MnCoFeNi5 (P4/mmm) by GGA-PBE => E<sub>form</sub> 0.0 eV per atom
NiFe (P-6m2) by RPBE => net spin moment 1.6 μ_B/atom [experiment: Fe0.5Ni0.5 (alloy, Fm-3m): saturation moment per atom = 1.56 μB (single crystal, 300 K, disordered, volume magnetization)]
AgNiAl (I4mm), Zn at the Ni position, substitution level 1/9 by GGA-PBEsol (remark: doubtful: it includes the strain energy of another functional's geometry) => energy of substitution 0.5 eV
TaNbAsP (Imm2), (010) surface, thickness t = 6.8 Å by GGA-PBEsol => work function 4.8 eV